| Compound | Space group | Case | Method | Remark | Result |
|---|---|---|---|---|---|
| low-density amorphous InGaZnO4 (5.24 g/cm³) | - | metal with a share of the trapped electrons at an O vacancy holding one H (charge -1; with two electrons trapped on metals) | HSE06 ΔSCF on r²SCAN geometries | not checked against measurements; a learned potential made the glass; some sites may ionize in a larger cell; some sites include a lasting rearrangement of the glass; most sites are probably less stable than at charge +1 | 1σ spread of the In 3d core-level binding-energy shift over 28 sites where that atom is In 0.41 eV |
| GaAlSb2 | No. 115 | K-on-Ga substitution, an ordered alloy | HSE06 | a charge may not be stable | zero-phonon line (ZPL) for electron capture at q = -1 0.55 eV; relaxation energy for electron capture in charge state -1 0.28 eV; mean phonon energy E_ph for capture of an electron by the -1 charge state 12 meV; S (Huang–Rhys, lower bound) for e⁻ capture at q = -1 23.5; classical barrier height E_b for radiationless electron capture at defect charge -1 0.06 eV |
| substitutional S on a Cu site at the metastable Al-terminated θ-CuAl2(001)/Ta-terminated WC-type TaN(0001) coincidence interface | - | one solute atom per 1.08 nm², matched at 3:15 surface cells, rotated by 15°, TaN strained by 0.1% and -3.7% | RPBE | not checked against measurements; an idealized interface, with no sites tried inside the TaN; the clean interface may be only metastable | segregation energy from its most stable form, off the lattice sites beside an empty Cu site, in bulk CuAl2 (negative if bound) (most stable site) -1.48 eV |
| monoclinic ZrO2 | No. 14 | Al-on-Zr substitution adjacent to a Cl-on-O substitution, charge +1, spin 1/2, on the O site with 3 Zr at a mean 2.09 Å, about C1 symmetry, nucleus: O with 3 Zr at 2.17 to 2.24 Å, with the most spin | HSE06 | this charge is never the stable one | isotropic ¹⁷O HFCC -50.8 MHz; ¹⁷O dipolar hyperfine coupling T (A∥ = a_iso + 2T) -121 MHz; C_Q(¹⁷O) -13.0 MHz; electric field gradient asymmetry parameter 0.01; Voronoi atomic spin population ρ 0.793 electrons; integrated s spin density inside the atomic PAW sphere 0.012 electrons |
| bond-breaking step IrF6* → IrF5* + F* on oxygen-precovered iridium (111), 7.8 O nm⁻² | - | 1.03 nm² cell | harmonic transition-state theory on rev-vdW-DF2 | this method missed its lab check on clean surfaces' barriers; may be too fast, as any rise to the separated fragments isn't counted | log10(k_f/s⁻¹) at 200 °C 0.9; log10(k_f/s⁻¹) at 300 °C 2.9; log10(k_f/s⁻¹) at 400 °C 4.2; log10 of the unblocked reaction probability per gas-surface encounter at 300 °C (no blocking by the layer) -0.4 |
| OH adsorbed on the Mo(110) surface with 2.3 preadsorbed EtCp ligands per nm² | - | 1.75 nm² cell | rev-vdW-DF2 | - | net Bader charge of the adsorbate -0.65 e; adsorbate-induced work function change -0.08 eV; upper end of the adsorbate's harmonic vibrational spectrum 3468 cm-1 |
| amorphous Ga-Zn oxide (Ga:Zn = 5:1) | - | O atom (bonded to 3 Ga; 3.09 Å from the defect) at interstitial H (charge -1; as a hydroxyl; nearest metals Ga at 2.4 Å, Ga at 2.5 Å, Ga at 2.8 Å, Ga at 3.0 Å and Ga at 3.2 Å) | LAK on r²SCAN geometries | such values missed their lab check; a learned potential made the glass; metals trap two of the electrons; includes a lasting rearrangement of the glass | ¹⁷O quadrupole coupling constant (C_Q) 6.15 MHz |
| amorphous phase of In-Ga-Zn-O with 2:1:1 cation stoichiometry | - | O atom (bonded to 2 In, 1 Ga and 1 Zn; 2.86 Å from the defect) at interstitial H (charge +1; as a hydroxyl; nearest metals Ga at 2.3 Å, In at 2.6 Å, In at 2.8 Å, Ga at 3.1 Å and In at 3.2 Å) | r2SCAN | not checked against measurements; a learned potential made the glass; includes a lasting rearrangement of the glass; without the cell's charged background, about 0.2 eV higher per unit of positive charge; with the core hole its sign may differ | O 1s XPS binding energy shift (initial-state approximation) referenced to the mean of all O sites in the defect-free film 0.23 eV; O 1s binding energy shift in the initial-state approximation, relative to the same atom without the defect 0.15 eV |
| gaseous SnMe(CF3) | - | name: methyl(trifluoromethyl)tin | binary-encounter-Bethe (BEB) theory on G0W0 levels//ωB97X-D3(BJ) | this method missed its lab check | peak total electron-impact ionisation cross-section 12.1 Å² |
| amorphous In-Ga-Zn oxide (In:Ga:Zn = 3:1:1) | - | H atom (neighbours In at 1.84 Å (which has 5 O), In at 1.97 Å (5 O), In at 2.38 Å (5 O); nearest O at 2.35 and 2.51 Å) at an O vacancy with one H 3.6 Å away (charge -1; as H on metal; the missing O was bonded to 3 In; the metals nearest to the vacant site are Ga at 1.7 Å, In at 1.7 Å, In at 2.3 Å, In at 3.1 Å and In at 3.1 Å) | HSE06 on r²SCAN geometries | such values missed their lab check, which had only other elements; a learned potential made the glass; it may ionize in a larger cell; metals trap two of the electrons, and in HSE06 such forms are almost never as stable as charge +1 | quadrupolar coupling C_Q(²H) 0.047 MHz; quadrupolar asymmetry parameter η_Q 0.72 |
| Ba-doped polar orthorhombic Hf0.5Zr0.5O2 (Pca2₁) with Ba on 3.12% of cation sites and charge-compensating vacancies on 1.56% of O sites | - | clamped to the polar phase's (001) plane at -2% biaxial strain, in its own lowest orientation, one quasi-random Zr16Hf15BaO63 cell | r²SCAN+rVV10 | - | volume per cation 33.76 Å³; σ_in-plane, mean (+ tensile, − compressive) -0.6 GPa |
| InN (space group P6_3mc) doped with 8.9×10²⁰ cm⁻³ of O replacing 2.78% of the N atoms | - | periodic array of neutral dopants, at the undoped r2SCAN lattice, no spin-orbit coupling | HSE06 on r²SCAN geometries | not checked against measurements | Fermi level relative to the conduction band minimum 1.582 eV |
| ligand substitution reaction [Ir(H2O)6]³⁺ + C6H5N3 → [Ir(C6H5N3)(H2O)5]³⁺ + H2O in water | - | ligand, in any protonation state: benzotriazole | LC-ωPBE-D3(BJ)/SMD//B3LYP-D4 with no outer waters | the same calculation in ωB97M-V/SMD missed its lab check; the method's mean absolute error on like measurements is 10.4 log units | log stability constant (log₁₀ K) at 25 °C 11.1 |
| dissociation step Rh(CH2CHCH2)(CO)2(ad) → Rh(CH2CHCH2)(CO)(ad) + CO(ad) on Rh(111) precovered with 7.9 × 10¹⁴ CO/cm² | - | 1.01 nm² cell | harmonic transition-state theory on optB88-vdW//rev-vdW-DF2 | the same calculation in rev-vdW-DF2 missed its lab check on clean surfaces' barriers; may be too fast, as any rise to the separated fragments isn't counted | log10(k_f/s⁻¹) at 200 °C 9.5; log10(k_f/s⁻¹) at 300 °C 10.2; log10(k_f/s⁻¹) at 400 °C 10.6; log10 of the unblocked reaction probability per gas-surface encounter at 300 °C (no blocking by the layer) 0.0 |
| a-SiO2 with 4.1 OH/nm² | - | reaction O-H* + O-Ni(iPr-amd)* → (O)2Ni* + HiPr-amd (later ligand exchange; following O-H* + Ni(iPr-amd)2 → O-Ni(iPr-amd)* + HiPr-amd; the grafted Ni is bonded to one O of the surface; iPr-amd = N,N'-diisopropylacetamidinato), 1.45 nm² cell | r²SCAN+rVV10 | one patch of a glass that a learned potential made | zero-point vibrational energy correction to the barrier height -0.09 eV |
| amorphous In-Ga-Zn oxide (In:Ga:Zn = 2:1:3) | - | In atom (neighbours O at 2.01, 2.09, 2.09 and 2.11 Å; nearest metal In at 3.11 Å; 2.25 Å from the defect) at an O vacancy (charge +2; the missing O was bonded to 2 In and 2 Zn; nearest metals Zn at 2.1 Å, In at 2.3 Å, In at 2.3 Å, Zn at 2.4 Å and Zn at 3.5 Å) | r2SCAN | such values missed their lab check, which had only other elements; a learned potential made the glass | nuclear quadrupole interaction constant C_Q(¹¹⁵In) 343 MHz; quadrupolar asymmetry parameter η_Q 0.76 |